Computed values

FeNi2 (001) in Cmcm, no. 63 (5.2 Å film) was studied in HISS, where its computed band gap equals 0.00 eV.

Within optB88-vdW, PdRh (11-20) in P3m1, no. 156 (6.8 Å film) is found to have a computed band gap of 0.00 eV.

Within TM, the (110) surface of SrCaPtAu in F-43m (10.2 Å film) is found to have a computed band gap of 0.00 eV.

NbSbZr (100) in Pnma, no. 62 (3.7 Å film) was studied in optB88-vdW, where its computed band gap equals 0.00 eV.

The (001) surface of CrRh2 in I41/amd (11.3 Å film) was studied in r2SCAN (remark: doubtful), where its computed band gap equals 0.00 eV.

The (11-20) surface of La2NiZnO6 in R-3 (5.5 Å film) was studied in HSE06, where its computed band gap equals 1.57 eV.

A thin (001)-oriented layer of CoTi2 (about 10 Å thick ({100} on the underlying cubic axes), with V for the outermost Ti) was studied in MS-PBEl, where its computed band gap equals 0.00 eV.

Within HSE06, ordered In0.25Al0.75As0.75Sb0.25 (11-20) in R3m, no. 160 (10.4 Å film) is found to have a computed band gap of 1.23 eV.

Within PBEsol, CScSnZr (10-10) in P63mc, no. 186 (11.6 Å film) is found to have a computed band gap of 0.00 eV.

RbLiZnO2 in C2/m was studied in r²SCAN+D4, where its computed band gap equals 2.87 eV.

Within LDA, Ag2In (010) in Pnma, no. 62 (6.3 Å film) is found to have a computed band gap of 0.00 eV.

The (110) surface of Zr4NbPd3 in P4/mmm (7.2 Å film) was studied in HSEsol, where its computed band gap equals 0.00 eV.

Hf5NbRu4 (110) in P4/mmm, no. 123 (9.1 Å film) was studied in r²SCAN+rVV10, where its computed band gap equals 0.00 eV.

Ba2Cu3O2Se2 in I4/mmm, no. 139 was studied in r2SCAN, where its computed band gap equals 0.00 eV.

Within HSE06, Ag8SbAsP in C2 is found to have a computed band gap of 0.00 eV.

Within HSE06, ClO3SeTb in Pnma, no. 62 is found to have a computed band gap of 5.45 eV.

Within LDA, ordered Ge2Sn0.5Si0.5N4 in R3m, no. 160 is found to have a computed band gap of 1.45 eV.

AlPb2Ti5 (101) in I4/mcm, no. 140 (4.6 Å film) was studied in HISS, where its computed band gap equals 0.00 eV.

The (101) surface of RhPdBi4 in P4/mmm (7.7 Å film) was studied in HSE06, where its computed band gap equals 0.00 eV.

AsCa2NZn (010) in P21/m, no. 11 (5.7 Å film) was studied in PBEsol, where its computed band gap equals 1.06 eV.

IrPTe (010) in Pmn21, no. 31 (9.8 Å film) was studied in HSE06, where its computed band gap equals 0.00 eV.

Within HSE06, a thin (100)-oriented layer of Co4MnNi4 (about 11 Å thick (on the ordered crystal's own axes), with Fe for the outermost Ni) is found to have a computed band gap of 0.00 eV.

Within LDA, Ba2CoMn2NiP4 in C222, no. 21 is found to have a computed band gap of 0.00 eV.

CuRh (101) in I41/amd, no. 141 (9.9 Å film) was studied in r2SCAN, where its computed band gap equals 0.00 eV.

Within r²SCAN+D3(BJ), AgBaCuSb2 (100) in P4/nmm, no. 129 (4.7 Å film) is found to have a computed band gap of 0.00 eV.

Al3Pt (100) in Pnma, no. 62 (13.7 Å film) was studied in mBEEF, where its computed band gap equals 0.00 eV.

A thin (110)-oriented layer of Pt2RhTi3 (about 8 Å thick ({110} on the underlying tetragonal axes), with Pd for the outermost Pt) was studied in r2SCAN, where its computed band gap equals 0.00 eV.

Within HSE06, the (10-10) surface of CoNi3 in R-3m (6.4 Å film) is found to have a computed band gap of 0.00 eV.

BaNiSb (001) in P213, no. 198 (3.4 Å film) was studied in PBEsol, where its computed band gap equals 0.00 eV.

Within LDA, MoRu6Al5 in Immm is found to have a computed band gap of 0.00 eV.

The (0001) surface of RuNi2Cu2 in R-3m (10.2 Å film) was studied in HSE06, where its computed band gap equals 0.00 eV.

A thin (101)-oriented layer of CaGe3 (about 13 Å thick, with Si for the outermost Ge) was studied in HSE06, where its computed band gap equals 0.00 eV.